Computed values

harmonic transition-state theory on RPBE//rev-vdW-DF2 run on reaction Rh(EtCp)(chd)* → Rh(chd)* + (EtCp)* on Rh(211) precovered with 7.3 CO per nm², 1.78 nm² cell, chd: 1,3-cyclohexadiene (remark: the barrier may be far too high, as the path may not begin at the reactant's lowest pose; a lower path may have been missed; may be too fast, as any rise to the separated fragments isn't counted; the reactant is unbound in this method, so this means little) finished: log10 of the forward rate constant in s⁻¹ (200 °C) = -14.7, log10 of the forward rate constant in s⁻¹ (300 °C) = -10.1, log10 of the forward rate constant in s⁻¹ (400 °C) = -6.9